| compound | method | remark | thermochemical threshold Eth(0 K) [eV] |
|---|---|---|---|
| the gas-phase ion-pair formation e⁻ + CH3 → CH2⁺ + H⁻ + e⁻ | PBE0-D3(BJ)//ωB97X-D3(BJ) | not checked against measurements | 14.52 |